Computed values

With HSE, we obtain for the neutral O self-interstitial (O_i) in Bi3TaO7 (bismuth tantalum oxide) [C2221, #20] (44 atoms per supercell, pure elements as reference) (remark: doubtful: it includes the strain energy of another functional's geometry) a formation energy of 0.51 eV.

With GGA-PBEsol, we obtain for the (110) surface plane of NbRhCoGa intermetallic [F-43m, #216] (4.3 Å slab) a density of states within about 0.2 eV of the Fermi level of 1.127 states/eV per atom and a largest spin moment on one atom of 0.000 μB.

Calculations on the (010) surface plane of GdRu2B2 (gadolinium ruthenium boride) [Fddd, #70] (8.9 Å slab) with PBEsol+SOC yield a density of states within about 0.2 eV of the Fermi level of 0.598 states/eV per atom, a largest spin moment on one atom of 6.739 μB and a largest orbital moment on one atom, in size of 0.078 μB.

Calculations on a neutral Sn vacancy (V_Sn) (site 3 of 3) in ordered Sn0.375Ge0.625 [Cm, #8] (germanium-rich, 32 atoms/cell) with GGA-PBEsol yield a formation energy of 2.17 eV.

Calculations on Nb2Ni intermetallic [P4/nmm, #129] with MACE-MPA-0 (machine-learned potential) yield a volume of 15.8 Å³ per atom.

With vdW-DF3-opt1, we obtain for W4Ni3 intermetallic [P1, #1] a density of states within about 0.4 eV of the Fermi level of 0.898 states/eV per atom.

With r²SCAN, we obtain for a neutral As vacancy (V_As) (site 3 of 5) in GaAl6P2As5 [R3m, #160] (supercell size: 42 atoms) a net spin moment of the cell of 1 μB and a largest spin moment on one atom of 0.086 μB.

Calculations on a neutral Rh vacancy in RuRhGa2 [P4/mmm] (32-atom cell, from the pure elements) with GGA-PBEsol yield a formation energy of 1.53 eV.

With HSE, we obtain for the (010) surface plane of BiAlTe3 (bismuth aluminum telluride) [P21/m, #11] (8.3 Å slab) an ionization energy of 5.57 eV.

Calculations on a neutral Mg-on-Se antisite defect (Mg_Se) (6-fold site) in Ba3MgY3Se8 (barium magnesium yttrium selenide) [R-3m, #166] (supercell size: 30 atoms) with r2SCAN+SOC yield a density of states within about 0.4 eV of the Fermi level of 0.313 states/eV per atom.

With TM, we obtain for the (100) surface of TiAl6 [C2/m] (4.7 Å film) a work function of 3.94 eV.

Calculations on an Al substitutional on Nb (Al_Nb) in Zr3NbTe8 (zirconium niobium telluride) [R-3m, #166] (site fraction 1/4) with rev-vdW-DF2 yield a density of states within about 0.4 eV of the Fermi level of 0.437 states/eV per atom.

With MACE-MPA-0 (machine-learned potential), we obtain for a neutral Y interstitial in YRu6As4 [P-6m2] (33-atom cell, from the pure elements) a formation energy of 4.74 eV.

Calculations on Rb substituting for Cs in Cs2PdI2Cl4 [I4/mmm] (1 in 8) with HSE yield a calculated widest gap near the Fermi level of 1.695 eV and a calculated gap between filled and empty levels of 1.695 eV.

Calculations on a Nb substitutional on Mo (Nb_Mo) in wolframite-type NiMoO4 (site fraction 1/4) with SOGGA11 yield a net spin moment of the cell of 7.032 μB and a largest spin moment on one atom of 1.476 μB.

Calculations on a neutral In vacancy (V_In) (site 5 of 8) in In8N7As [Pm, #6] (supercell size: 32 atoms) with HSE12s (remark: doubtful: the cell, or its vacuum, may be too small for this result) yield a density of states within about 0.4 eV of the Fermi level of 0.085 states/eV per atom.

Calculations on the (010) surface plane of TeSO4 [Ima2, #46] (12.3 Å slab) with MACE-MPA-0 (machine-learned potential) yield a surface energy of 0.42 J/m².

With rVV10, we obtain for Bi substituting for Mo in MoO3-II [P21/m] (12.5% Bi) a net spin moment of the cell of 1 μB.

With MACE-MPA-0 (machine-learned potential), we obtain for the (010) surface plane of ordered K0.4Li0.6Br [C2/m, #12] (4.2 Å slab) a surface energy of 0.15 J/m².

Calculations on the (010) surface plane of In2GaAl2As5 (indium gallium aluminum arsenide) [Imm2, #44] (4.1 Å slab) with LDA yield an ionization energy of 5.40 eV.

Calculations on the (110) surface plane of Fe5Al4Si (iron aluminum silicide) [P4/mmm, #123] (8.0 Å slab) with r²SCAN yield a magnetic moment of 0.91 μB per atom.

With r²SCAN, we obtain for WCr2 [Fd-3m] a density of states within about 0.4 eV of the Fermi level of 1.201 states/eV per atom.

With SCAN+rVV10, we obtain for Pb2SnS2Te [P-3m1] (remark: doubtful) a hole mass (harmonic mean over directions) of 0.095 m_e.

With HSE, we obtain for an Au substitutional on Zn (Au_Zn) in Ca2Zn3Al intermetallic [P63/mmc, #194] (site fraction 1/18) a substitution energy of -0.99 eV.